B2 GaRu; DFT (r2SCAN); density of states N(E) averaged over approximately EF ± 0.2 eV 0.842 states/eV per atom; mean Fermi velocity ⟨vF⟩ 5.070 10⁵ m/s